First-principles data

Crystal; Space group; Method; Fraction of hole scattering due to polar phonons in the pure crystal at 900 K [%]; Best-to-worst-axis S²σ ratio at 900 K from AMSET, at the hole concentration that maximises the best-axis S²σ; Doping-optimised p-type AMSET power factor along the most favourable axis at 900 K [μW/(cm K²)]; Electrical conductivity σ computed with AMSET for 10¹⁹ cm⁻³ hole doping at 900 K [S/cm]; AMSET-calculated mobility at 900 K for a hole concentration of 10¹⁹ cm⁻³ [cm2/V·s]
tetragonal Zn₂PBr; I-42d; AMSET without the carriers' screening of phonons (r2SCAN's bands fitted to HSE06's, with spin-orbit coupling); 94; 1.3; 6.5; 2; 1